Computed values

compound & symmetry & functional & result \\
\hline
NiAg$_2$Ba$_2$O$_2$Se$_2$ & I4/mmm, tetragonal & r2SCAN+rVV10 & density of states within about 0.4 eV of the Fermi level 0.165 states/eV per atom; spin polarisation near the Fermi level -70.53 %; largest spin moment on one atom 1.517 μB \\
Y$_2$Sb & P4/nmm, tetragonal & r2SCAN & calculated band gap 0.00 eV \\